Task: estimate the r2SCAN+rVV10 result for MnAgP2Se6 (space group C2, #5).
Answer: theoretical energy gap 0.00 eV

Q: What does hybrid DFT (HSE06) give for BiLi2Rb (space group Fm-3m, #225)?
A: The theoretical energy gap is 1.02 eV.

Task: estimate the hybrid DFT (HSE06) result for CaAl2Se4 (space group R-3m).
Answer: theoretical energy gap 1.68 eV

Task: estimate the hybrid DFT (HSE06) result for BeLi2Ge (space group F-43m, #216).
Answer: theoretical energy gap 0.60 eV

Q: What does hybrid DFT (HSE06) give for NbNaS2 (space group P63/mmc, #194)?
A: The theoretical energy gap is 1.15 eV.

Task: estimate the hybrid DFT (HSE06) result for MgCl2O8 (space group P-3, #147).
Answer: theoretical energy gap 7.72 eV

Q: What does DD-r2SCANH with spin-orbit coupling give for HgMgRb2F6 (space group Fm-3m, #225)?
A: The theoretical energy gap is 8.09 eV.

Experimentally, LiF (Fm-3m) has a band gap of 13.6 eV (direct).
Q: What does DD-RSH-CAM give for LiF (space group Fm-3m, #225)?
A: The theoretical energy gap is 16.28 eV.

Task: estimate the DFT (r2SCAN) result for Ni2Li3Si2 (space group R-3m, #166).
Answer: theoretical energy gap 0.00 eV

Task: estimate the DFT-PBE result for TiBH (space group P63/mmc, #194).
Answer: theoretical energy gap 0.00 eV

Q: What does DFT-PBE give for Be3Cr4 (space group P6/mmm, #191)?
A: The theoretical energy gap is 0.00 eV.

Task: estimate the DFT (r2SCAN) result for NbBa2TlO6 (space group C2/m, #12).
Answer: theoretical energy gap 2.57 eV

Task: estimate the DFT (r2SCAN) result for SrZnGe (space group P63/mmc).
Answer: theoretical energy gap 0.00 eV

Q: What does hybrid DFT (HSE06) give for InCoSr2O5 (space group Ima2, #46)?
A: The theoretical energy gap is 0.00 eV.

Q: What does hybrid DFT (HSE06) give for AuAtO2 (space group C2/m, #12)?
A: The theoretical energy gap is 0.23 eV.

Q: What does r2SCAN+rVV10 give for CuF2·2H2O (space group C2/m, #12)?
A: The theoretical energy gap is 1.95 eV.

Task: estimate the DFT-PBE result for GeSi3Te6 (space group R-3m, #166).
Answer: theoretical energy gap 1.06 eV

Task: estimate the hybrid DFT (HSE06) result for ZrScTlS6 (space group C2/c, #15).
Answer: theoretical energy gap 1.87 eV

Measurements on KClO4 (Pnma) find a band gap of 6.0 eV (approximate value).
Task: estimate the hybrid DFT (HSE06) result for KClO4 (space group F-43m, #216).
Answer: theoretical energy gap 7.06 eV

Measurements on Ag0.5In0.5ZnS2 (alloy) find an optical gap of 1.95 eV (solid solution of ZnS and AgInS2).
Q: What does hybrid DFT (HSE06) give for InZn2AgS4 (space group I-4, #82)?
A: The theoretical energy gap is 2.14 eV.

Q: What does hybrid DFT (HSE06) give for Y2Te2Se (space group R-3m, #166)?
A: The theoretical energy gap is 1.40 eV.

Task: estimate the r2SCAN+U result for CrKF3 (space group I4/mcm, #140).
Answer: theoretical energy gap 1.93 eV

Task: estimate the DFT (r2SCAN) result for CoNa2P2O7 (space group C2/c, #15).
Answer: theoretical energy gap 1.81 eV

Q: What does r2SCAN0 give for Li2BeF4 (space group R-3)?
A: The theoretical energy gap is 11.34 eV.

As measured, PdSn (Pnma) has a band gap of 0 eV (B31, a metal, no gap).
Q: What does DFT-PBE give for PdSn (space group Pnma)?
A: The theoretical energy gap is 0.00 eV.

Task: estimate the DFT (r2SCAN) result for wolframite-type MnReO4 (space group P2/c).
Answer: theoretical energy gap 0.00 eV

Q: What does DFT-PBE give for Pd2TmSb (space group Fm-3m, #225) (remark: 4f levels left out)?
A: The theoretical energy gap is 0.00 eV.

Q: What does hybrid DFT (HSE06) give for AcCuCl4 (space group P4/nbm)?
A: The theoretical energy gap is 4.37 eV.

Q: What does hybrid DFT (HSE06) give for BiTl2NaF6 (space group C2/m, #12)?
A: The theoretical energy gap is 5.20 eV.

Q: What does hybrid DFT (HSE06) give for CsTi2F7 (space group P4/mmm)?
A: The theoretical energy gap is 0.58 eV.

Task: estimate the hybrid DFT (HSE06) result for In2Ba3P4 (space group C2/c, #15).
Answer: theoretical energy gap 1.82 eV

Q: What does an optimally tuned hybrid with spin-orbit coupling give for In3P2O8 (space group I-43d, #220)?
A: The theoretical energy gap is 5.81 eV.